At the r²SCAN level, the (100) surface of Y8FeGa2 (space group C2/m) (8.5 Å film) shows a surface formation energy of 1.16 J/m2. According to r2SCAN+SOC, neutral platinum on the zirconium site (14-fold site) in Zr4PtCu (space group P4/mmm, tetragonal) (supercell of 24 atoms) has a density of states within about 0.4 eV of the Fermi energy of 0.762 states/eV per atom. According to HSE, B5N4As (space group I-4m2) has a V/N of 7.1 Å³/atom. At the r²SCAN level, Hf3V3Ag4 (space group Amm2, orthorhombic) (remark: doubtful) shows an energy of mixing ΔE_mix (reference states: V3Ag2 and Hf3Ag2, both in space group I4/mmm) of -3.520 meV/atom. At the GGA-PBEsol level, a neutral Co vacancy in FeCo2PtNi4 (space group Pmmm) (32-atom cell) shows a density of states within about 0.4 eV of the Fermi energy of 1.116 states/eV per atom, a spin polarization near the Fermi level of -51.56 %, a net spin magnetisation per cell of 34.88 μB and a maximum local spin moment of 2.824 μB. According to r²SCAN, a neutral interstitial hydrogen atom in hcp cadmium metal (space group P63/mmc, hexagonal) (36-atom cell, μi = μi(pure element)) has a formation energy of 1.02 eV. At the optB86b-vdW level, a (101)-oriented surface of YB2C2 (space group I4/mcm, tetragonal) (6.4 Å thick) shows a density of states within about 0.2 eV of the Fermi energy of 0.327 states/eV per atom. At the BEEF-vdW level, an aluminum-on-copper substitution in copper(II) molybdate-III (1 in every 4 substituted) (remark: not the ground state; doubtful: it includes the strain energy of another functional's geometry) shows a substitution energy of -6.15 eV.